DFT results

At the DFT-r2SCAN level, K_{Al} in Al8As7Sb (F-43m, cubic) (ordered alloy, 16e Wyckoff site, 4-fold As coordination, average bond length 2.48 Å) shows a distance from the K atom to its nearest neighbour, As (charge 0) of 2.92 Å, a displacement of the K atom from the lattice site (charge 0) of 0.75 Å, a distance from the K atom to its nearest neighbour, As (charge -1) of 2.82 Å, a displacement of the K atom from the lattice site (charge -1) of 0.61 Å, a distance from the K atom to its nearest neighbour, As (charge -2) of 2.94 Å and a displacement of the K atom from the lattice site (charge -2) of 0.73 Å.